DFT results

hydroxylated α-Al$_2$O$_3$(0001) surface with 5.1 terminal and 5.1 bridging OH groups per nm², surface O atom (bonded to 3 Al; accepting an H bond from O; 2.4 Å below the adsorbate-free surface's top heavy atom) beside intact adsorbed acetylacetone (enol), surface coverage 0.73 nm⁻²; r²SCAN ΔSCF on r²SCAN+rVV10 geometries (remark: a bond of the surface opens); E$_B$(O 1s) (adsorbate-free surface E$_{vac}$ = 0, calibrated to one experimental line) 536.35 eV; O 1s BE shift from the substrate signal -0.17 eV; initial-state term of ΔE$_B$(O 1s) relative to the substrate line -0.35 eV; final-state relaxation term in BE(O 1s) − BE(substrate O 1s) 0.18 eV
a-HfO$_2$ (6.7 OH/nm²), surface O atom (bonded to Hf, and to Si of the adsorbate; accepting an H bond from O; 1.2 Å below the adsorbate-free surface's top heavy atom) beside intact adsorbed SiCl2, surface coverage 0.84 nm⁻²; HSE06 ΔSCF on r²SCAN+rVV10 geometries (remark: its lab check passed, but had no case like this; one small patch, and a learned potential made the glass; a bond of the surface opens); E$_B$(O 1s) (adsorbate-free surface E$_{vac}$ = 0, calibrated to one experimental line) 534.85 eV; O 1s BE shift from the substrate signal 0.50 eV
hydroxylated α-cristobalite SiO$_2$(101) (single silanols, 4.9 OH/nm²), O atom (in C4H11O2Si; bonded to C and Si; accepting an H bond from O; one of 2 alike) of the adsorbed product of the step O-Si(OEt)3* → O-SiH(OEt)2* + MeCH=O (earlier: Si(OEt)4 binds at O-H and loses OEt as EtOH), surface coverage 0.61 nm⁻²; r²SCAN ΔSCF on r²SCAN+rVV10 geometries (remark: its lab check passed, but had no case like this; the product may have lower forms); E$_B$(O 1s) (adsorbate-free surface E$_{vac}$ = 0, calibrated to one experimental line) 538.28 eV; O 1s BE shift from the substrate signal 0.31 eV; initial-state term of ΔE$_B$(O 1s) relative to the substrate line 0.38 eV; final-state relaxation term in BE(O 1s) − BE(substrate O 1s) -0.07 eV
hydroxylated wurtzite ZnO(10$\bar{1}$0) with 3.0 terminal OH, 3.0 bridging OH and 3.0 H$_2$O per nm², surface O atom (bonded to H and Zn, and to Hf of the adsorbate; donating an H bond to O; 0.1 Å below the adsorbate-free surface's top heavy atom) beside the adsorbed product of the step O-H* + Hf(NMe2)4 → O-Hf(NMe2)3* + HNMe2, surface coverage 0.75 nm⁻²; r²SCAN ΔSCF on r²SCAN+rVV10 geometries (remark: its lab check passed, but had no case like this; the product may have lower forms); E$_B$(O 1s) (adsorbate-free surface E$_{vac}$ = 0, calibrated to one experimental line) 535.50 eV; O 1s BE shift from the substrate signal 0.55 eV; initial-state term of ΔE$_B$(O 1s) relative to the substrate line -0.37 eV; final-state relaxation term in BE(O 1s) − BE(substrate O 1s) 0.92 eV